Computed values

compound & space group & method & remark & energy difference ΔE with respect to the Pm arrangement having 62% dissimilar-atom pairs [meV atom⁻¹] \\
\hline
Ga2In2P2SbAs & Cm, #8 & PBE0 & doubtful: it includes the strain energy of another functional's geometry & 18.05 \\